{"compound": "Sr2ZnAsN", "space_group": "P4/mmm", "method": "r²SCAN+rVV10", "bulk modulus B [GPa]": 66}
{"compound": "Li4PdSn", "space_group": "P3m1", "method": "r²SCAN", "bulk modulus B [GPa]": 40}
{"compound": "Pd2Au5Zn", "space_group": "P4mm", "method": "r²SCAN", "bulk modulus B [GPa]": 154}
{"compound": "L12 niobium trialuminide", "method": "r²SCAN", "bulk modulus B [GPa]": 134}
{"compound": "Na2Mn2C12O12·2H2O", "space_group": "P21/c", "method": "r²SCAN", "bulk modulus B [GPa]": 42}
{"compound": "HfMoO4", "space_group": "C2/m", "method": "r²SCAN", "bulk modulus B [GPa]": 156}
{"compound": "MnP-type ruthenium arsenide", "method": "r²SCAN", "bulk modulus B [GPa]": 188}
{"compound": "VAu7", "space_group": "Fm-3m", "method": "r²SCAN+rVV10", "bulk modulus B [GPa]": 160}
{"compound": "TaFeB", "space_group": "P-62m", "method": "r²SCAN", "bulk modulus B [GPa]": 264}
{"compound": "Sr2Rh", "space_group": "P-3m1", "method": "r²SCAN", "bulk modulus B [GPa]": 15}
{"compound": "Er4GeTe3", "space_group": "Cmmm", "method": "r²SCAN+rVV10", "bulk modulus B [GPa]": 71}
{"compound": "pyrophyllite dehydroxylate (Al2Si4O11)", "method": "r²SCAN+D4", "bulk modulus B [GPa]": 56}
{"compound": "NaSbF6", "space_group": "Fm-3m", "method": "r²SCAN+rVV10", "bulk modulus B [GPa]": 28}
{"compound": "La2NiAl6Si4", "space_group": "R-3m", "method": "r²SCAN", "bulk modulus B [GPa]": 86}
{"compound": "Hf2Se3S3", "space_group": "Pm", "method": "r²SCAN+rVV10", "bulk modulus B [GPa]": 39}
{"compound": "BaSc2F8", "space_group": "C2/m", "method": "r²SCAN", "bulk modulus B [GPa]": 110}